Task: estimate the r2SCAN meta-GGA result for a Ti vacancy in a stack of monoclinic HfO2(010) between TiN(001) electrodes (in the electrode's outer plane at interface 1, at a site bonded to 5 N + 1 O, 9.4×10¹³ per cm²) (remark: one site in one model).
Answer: closest N-N approach across the vacancy 2.99 Å